First-principles data

LDA (VWN) gives ZrMgP₂ (#166) a density of states within about 0.2 eV of the Fermi energy of 0.194 states/eV per atom and a mean magnitude of the group velocity on the Fermi surface of 6.107 10⁵ m/s.